Calculated properties

DFT (r2SCAN) gives NbEuNaKO₅ in P4/nmm, no. 129 a largest phonon frequency in the Brillouin zone of 844 cm-1, a highest longitudinal-optic mode frequency at the Brillouin zone centre of 838 cm-1, a DOS-weighted average phonon frequency ω_av of 307 cm-1, a Debye characteristic temperature from the first moment of the phonon spectrum of 589 K, a maximum phonon gap of 40 cm-1 and an E_ZPE of 57.1 meV atom⁻¹.
DFT (r2SCAN) predicts that AgYSe₂ in P2₁2₁2₁, no. 19 has a largest phonon frequency in the Brillouin zone of 229 cm-1, a highest longitudinal-optic mode frequency at the Brillouin zone centre of 229 cm-1, a DOS-weighted average phonon frequency ω_av of 118 cm-1, a Debye characteristic temperature from the first moment of the phonon spectrum of 227 K, a maximum phonon gap of 0 cm-1 and an E_ZPE of 22.0 meV atom⁻¹.
r²SCAN+rVV10 gives In₃AgP₂Te₂ in P-4m2, no. 115 a largest phonon frequency in the Brillouin zone of 330 cm-1, a highest longitudinal-optic mode frequency at the Brillouin zone centre of 316 cm-1, a DOS-weighted average phonon frequency ω_av of 153 cm-1, a Debye characteristic temperature from the first moment of the phonon spectrum of 293 K, a maximum phonon gap of 98 cm-1 and an E_ZPE of 28.4 meV atom⁻¹.
DFT (r2SCAN) predicts that TaLa₂KO₆ in C2/m, no. 12 has a largest phonon frequency in the Brillouin zone of 839 cm-1, a highest longitudinal-optic mode frequency at the Brillouin zone centre of 839 cm-1, a DOS-weighted average phonon frequency ω_av of 301 cm-1, a Debye characteristic temperature from the first moment of the phonon spectrum of 578 K, a maximum phonon gap of 65 cm-1 and an E_ZPE of 56.0 meV atom⁻¹.